Computed values

Crystal, Space group, System, Functional, Remark, Result
As₇Ni₁₂Y₂, "P6̄, hexagonal", at the r2SCAN equilibrium geometry, r²SCAN with spin–orbit coupling, -, "resistivity–mean free path product for transport along a, constant-λ approximation 50.2 ×10⁻¹⁶ Ω m²; c-axis ρ₀λ figure of merit in the constant-mean-free-path approximation 14.4 ×10⁻¹⁶ Ω m²; resistivity × mean free path (constant MFP, based on direction-averaged conductivity) 27.4 ×10⁻¹⁶ Ω m²"
PtScZn, "Cmcm, orthorhombic", "DFT-r2SCAN optimised structure, a0 < c0 < b0", PBEsol, -, "resistivity–mean free path product for transport along a, constant-λ approximation 9.86 ×10⁻¹⁶ Ω m²; ρλ along the b axis at constant λ 17.2 ×10⁻¹⁶ Ω m²; c-axis ρ₀λ figure of merit in the constant-mean-free-path approximation 14.4 ×10⁻¹⁶ Ω m²; resistivity × mean free path (constant MFP, based on direction-averaged conductivity) 13.1 ×10⁻¹⁶ Ω m²"
In₂Pd₈Se, "P4/mmm, tetragonal", at the r2SCAN equilibrium geometry, r²SCAN with spin–orbit coupling, -, "resistivity–mean free path product for transport along a, constant-λ approximation 25.7 ×10⁻¹⁶ Ω m²; c-axis ρ₀λ figure of merit in the constant-mean-free-path approximation 39.9 ×10⁻¹⁶ Ω m²; resistivity × mean free path (constant MFP, based on direction-averaged conductivity) 29.1 ×10⁻¹⁶ Ω m²"
molybdenum phosphide, "P6̄m2, hexagonal", at the r2SCAN equilibrium geometry, HSE06, -, "resistivity–mean free path product for transport along a, constant-λ approximation 13.3 ×10⁻¹⁶ Ω m²; c-axis ρ₀λ figure of merit in the constant-mean-free-path approximation 9.70 ×10⁻¹⁶ Ω m²; resistivity × mean free path (constant MFP, based on direction-averaged conductivity) 11.8 ×10⁻¹⁶ Ω m²"
BLuNi₄, "P6/mmm, hexagonal", -, LAK, not checked against measurements, "resistivity–mean free path product for transport along a, constant-λ approximation 22.4 ×10⁻¹⁶ Ω m²; c-axis ρ₀λ figure of merit in the constant-mean-free-path approximation 8.93 ×10⁻¹⁶ Ω m²; directionally averaged resistivity–mean free path product, constant-λ approximation 14.9 ×10⁻¹⁶ Ω m²"
YAu2, I4/mmm, -, r²SCAN with spin–orbit coupling, not checked against measurements, "resistivity–mean free path product for transport along a, constant-λ approximation 17.2 ×10⁻¹⁶ Ω m²; c-axis ρ₀λ figure of merit in the constant-mean-free-path approximation 14.6 ×10⁻¹⁶ Ω m²; directionally averaged resistivity–mean free path product, constant-λ approximation 16.2 ×10⁻¹⁶ Ω m²"
ZrAs, Fm-3m, r2SCAN structure, HSE06, the lattice has imaginary phonons at 295 K in one or more functionals, ρ₀λ product (constant mean free path approximation) 10.3 ×10⁻¹⁶ Ω m²
LaPt4In, F-43m, r2SCAN structure, r2SCAN, -, ρ₀λ product (constant mean free path approximation) 20.0 ×10⁻¹⁶ Ω m²
BNiTa, "Cmcm, orthorhombic", "at the r2SCAN equilibrium geometry, lattice constants ordered c < a < b", r²SCAN with spin–orbit coupling, -, "resistivity–mean free path product for transport along a, constant-λ approximation 11.6 ×10⁻¹⁶ Ω m²; ρλ along the b axis at constant λ 45.1 ×10⁻¹⁶ Ω m²; c-axis ρ₀λ figure of merit in the constant-mean-free-path approximation 15.6 ×10⁻¹⁶ Ω m²; resistivity × mean free path (constant MFP, based on direction-averaged conductivity) 17.4 ×10⁻¹⁶ Ω m²"
CInLa₃, "Pm3̄m, cubic", at the r2SCAN equilibrium geometry, r²SCAN with spin–orbit coupling, -, ρ₀λ product (constant mean free path approximation) 42.0 ×10⁻¹⁶ Ω m²
Au₄In₂K, "I4/mcm, tetragonal", at the r2SCAN equilibrium geometry, r²SCAN with spin–orbit coupling, -, "resistivity–mean free path product for transport along a, constant-λ approximation 31.5 ×10⁻¹⁶ Ω m²; c-axis ρ₀λ figure of merit in the constant-mean-free-path approximation 11.1 ×10⁻¹⁶ Ω m²; resistivity × mean free path (constant MFP, based on direction-averaged conductivity) 19.5 ×10⁻¹⁶ Ω m²"
RhSiTi, "Pnma, orthorhombic", "after r2SCAN structural relaxation, unit cell with b < a < c", LAK, -, "resistivity–mean free path product for transport along a, constant-λ approximation 21.0 ×10⁻¹⁶ Ω m²; ρλ along the b axis at constant λ 14.4 ×10⁻¹⁶ Ω m²; c-axis ρ₀λ figure of merit in the constant-mean-free-path approximation 12.9 ×10⁻¹⁶ Ω m²; resistivity × mean free path (constant MFP, based on direction-averaged conductivity) 15.5 ×10⁻¹⁶ Ω m²"
BaTl₄, "C2/m, monoclinic", "structure optimized with r2SCAN, axes chosen so that a > c > b", HSE06, -, "resistivity × mean free path (constant MFP, based on direction-averaged conductivity) 27.0 ×10⁻¹⁶ Ω m²"
Rh₃Ti, "Pm3̄m, cubic", -, r²SCAN with spin–orbit coupling, not checked against measurements, ρ₀λ product (constant mean free path approximation) 7.15 ×10⁻¹⁶ Ω m²
NaAlSi, P4/nmm, r2SCAN structure, LAK, -, "resistivity–mean free path product for transport along a, constant-λ approximation 77.7 ×10⁻¹⁶ Ω m²; c-axis ρ₀λ figure of merit in the constant-mean-free-path approximation 1150 ×10⁻¹⁶ Ω m²; resistivity × mean free path (constant MFP, based on direction-averaged conductivity) 113 ×10⁻¹⁶ Ω m²"
rock-salt yttrium bismuthide, "Fm3̄m, cubic", at the r2SCAN equilibrium geometry, PBEsol, "without dispersion, so weakly bound layers or chains may lie too far apart", ρ₀λ product (constant mean free path approximation) 56.7 ×10⁻¹⁶ Ω m²